First-principles data

DFT (r2SCAN) predicts that tetragonal lutetium hydride (Lu2H3) in P42/mcm, No. 132 has a shear modulus of 57 GPa and a Young's modulus of 140 GPa.

DFT (r2SCAN) gives hexagonal BaSn3 intermetallic in P63/mmc, No. 194 a shear modulus of 16 GPa and a Young's modulus of 40 GPa.